Computed values

compound & symmetry & case & method & remark & result \\
\hline
orthorhombic Si2CN4 & Aea2, no. 41 & Sn_C defect & r²SCAN & this charge state isn't settled & Bader charge of the Sn atom in charge state -4 1.61 e \\
SnF4 (001) & - & top Sn atom (originally bonded to 6 F) carrying 4 I (the surface has 4 F fewer), 1.65 nm² cell & r2SCAN+rVV10 & a state may be metastable & Bader charge of the Sn atom 1.62 e; total ligand charge from Bader analysis -0.84 e; outward displacement of the Sn atom 1.96 angstrom; shortest Sn–surface bond length 2.16 angstrom; number of remaining Sn–surface bonds 2 \\